{"compound": "Ba7In3O2", "space_group": "Cmmm", "method": "PBEsol", "bulk modulus B [GPa]": 34}
{"compound": "Ca1 O1 Sr3", "space_group": "No. 221", "method": "PBEsol", "bulk modulus B [GPa]": 28}
{"compound": "IrPTe", "space_group": "Pmn21", "method": "MACE-MPA-0 (machine-learned potential)", "bulk modulus B [GPa]": 142}
{"compound": "ordered Al2S0.5Se2.5", "space_group": "No. 12", "method": "PET-OMAD-S (machine-learned potential)", "bulk modulus B [GPa]": 55}